{"formula": "Na2CdBr2Cl2", "sg": "No. 65", "xc": "DFT-PBEsol", "B_0 [GPa]": 18}
{"formula": "Rb2Ga2Se3S", "sg": "No. 1", "xc": "DFT-PBEsol", "B_0 [GPa]": 15}
{"formula": "AlInSe2", "sg": "Cm", "xc": "MACE-MPA-0+D3(BJ) (machine-learned potential)", "B_0 [GPa]": 25}
{"formula": "CaPd2Sb", "sg": "No. 62", "xc": "DFT-PBEsol", "B_0 [GPa]": 91}
{"formula": "Zr8N2O3", "sg": "C2/m", "xc": "DFT-PBEsol", "B_0 [GPa]": 188}
{"formula": "Sc3InSi4O14", "sg": "R-3m", "xc": "DFT (r2SCAN)", "B_0 [GPa]": 266}
{"formula": "Fe5Ni", "sg": "No. 12", "xc": "DFT-PBEsol", "remark": "not the ground state", "B_0 [GPa]": 265}
{"formula": "MoWP2O8F2", "sg": "No. 2", "xc": "PET-OMat-S (machine-learned potential)", "B_0 [GPa]": 54}
{"formula": "Sn2BiSbSeS4", "sg": "No. 8", "xc": "PET-OMAD-S+D3(BJ) (machine-learned potential)", "B_0 [GPa]": 49}
{"formula": "BaLaAu2Zn2", "sg": "No. 164", "xc": "MACE-MPA-0 (machine-learned potential)", "B_0 [GPa]": 46}
{"formula": "Ti5Fe4Ga", "sg": "No. 123", "xc": "DFT-PBEsol", "B_0 [GPa]": 184}
{"formula": "Ca2IrRhSi2", "sg": "No. 11", "xc": "MACE-MPA-0 (machine-learned potential)", "B_0 [GPa]": 80}
{"formula": "Zr4V8W4C7N", "sg": "No. 42", "xc": "MACE-MPA-0 (machine-learned potential)", "B_0 [GPa]": 251}
{"formula": "LaYAu4", "sg": "No. 123", "xc": "MACE-MPA-0 (machine-learned potential)", "B_0 [GPa]": 79}
{"formula": "La4PdZn", "sg": "P4/mcc", "xc": "DFT-PBEsol", "B_0 [GPa]": 43}
{"formula": "antifluorite K2ReBr6", "sg": "No. 225", "xc": "DFT-PBEsol", "remark": "not the ground state", "B_0 [GPa]": 15}